| Crystal | Case | Functional | Remark | Result |
|---|---|---|---|---|
| Ni deposition on the (111) face of Ni via thermal ALD half-cycles of Ni(acac)2 and N2H4 | doses: 10 Pa for 2 s then 100 Pa for 10 s, with 5 s purges, acac: acetylacetonate | a mean-field microkinetic model on rev-vdW-DF2 (worse than guessing on published processes) | this model missed its lab check; may miss an oxide, with no Hubbard U; the model has no sink for the precursor's carbon, so any that stays limits growth; saturation is unsure, as dense layers rebuild the surface; no growth of Ni, with solid C favoured; that may be false, as this functional puts deposition too far uphill | net Ni atom uptake per ALD cycle at 100 °C 0.00 atoms/nm²; net Ni atom uptake per ALD cycle at 200 °C 0.054 atoms/nm² |
| NiSi2 thermal ALD with alternating Ni(CH2CHCH2)2 and SiH3Cl pulses, Ni(CH2CHCH2)2 first, on Si-terminated NiSi2(111) | doses: 10 Pa for 2 s then 100 Pa for 10 s, with 5 s purges | a mean-field microkinetic model on rev-vdW-DF2 (worse than guessing on published processes) | this model missed its lab check; growth from the precursor alone may be false; the model has no sink for the precursor's carbon, so any that stays limits growth; saturation is unsure, as dense layers rebuild the surface; no growth of NiSi2, with solid C favoured; that may be false, as this functional puts deposition too far uphill | net Ni atom uptake per ALD cycle at 200 °C 0.026 atoms/nm²; net Si atom uptake per ALD cycle at 200 °C 0.0051 atoms/nm² |
| thermal ALD of NiSi on Ni/Si-terminated NiSi(010) (axes b < a < c) from Ni(iPr-amd)2, then SiHCl3, then H2 | doses: 10 Pa for 2 s then 100 Pa for 10 s then 100 Pa for 10 s, with 5 s purges, iPr-amd: N,N'-diisopropylacetamidinate | a mean-field microkinetic model on optB88-vdW//rev-vdW-DF2 (worse than guessing on published processes) | this model missed its lab check; growth from the precursor alone may be false; the precursor already loosens a ligand as it lands; the model has no sink for the precursor's carbon, so any that stays limits growth; some by-products' volatility is assumed; saturation is unsure, as dense layers rebuild the surface; no growth of NiSi, with solid Si3N4 favoured; that may be false, as this functional puts deposition too far uphill | net Ni atom uptake per ALD cycle at 100 °C -0.0058 atoms/nm²; net Si atom uptake per ALD cycle at 100 °C -0.0059 atoms/nm²; net Ni atom uptake per ALD cycle at 200 °C -0.024 atoms/nm²; net Si atom uptake per ALD cycle at 200 °C -0.024 atoms/nm²; net Ni atom uptake per ALD cycle at 300 °C 0.12 atoms/nm²; net Si atom uptake per ALD cycle at 300 °C 0.053 atoms/nm² |